DFT-r2SCAN gives a Pt/a-Al2O3/Pt metal–insulator–metal (MIM) stack with (111) electrode faces (the stack's interface 2) (remark: one small model of the interface) an interfacial Pt–Al bond density between electrode and oxide of 5.0 per nm², a mean Pt–Al bond distance between electrode and oxide of 2.65 angstrom, an interfacial Pt–O bond density between electrode and oxide of 5.0 per nm² and a mean Pt–O bond distance between electrode and oxide of 2.13 angstrom.